We ran PET-OMat-S (machine-learned potential) on RuCu₄Ag₄ [I4/mmm] and found that its lowest optical phonon at the zone centre (negative if imaginary) is 69.32 cm⁻¹.
We ran PET-OMat-S (machine-learned potential) on Ti2CrGa2 [P4/mbm] and found that its lowest optical phonon at the zone centre (negative if imaginary) is 80.55 cm⁻¹.
When Pd₈Ag [I4/mmm] is calculated with EAM (force field), the lowest optical phonon at the zone centre (negative if imaginary) is 104.9 cm⁻¹.
We ran PET-OMat-S (machine-learned potential) on Y₂CoReCSi₂ [Cm] and found that its lowest optical phonon at the zone centre (negative if imaginary) is 124.3 cm⁻¹.
When MoFeGa [I4mm] is calculated with PET-OMat-S (machine-learned potential), the lowest optical phonon at the zone centre (negative if imaginary) is 175.6 cm⁻¹.
We ran MACE-MPA-0 (machine-learned potential) on SrCuCd₂F₈ [Cmmm] and found that its lowest optical phonon at the zone centre (negative if imaginary) is 52.33 cm⁻¹.
We ran DFT-r2SCAN on BaMg₂La [Fm-3m] and found that its lowest optical phonon at the zone centre (negative if imaginary) is 89.06 cm⁻¹.
When CsNaZnS₂ [C2/c] is calculated with MACE-MPA-0+D3(BJ) (machine-learned potential), the lowest optical phonon at the zone centre (negative if imaginary) is 22.96 cm⁻¹.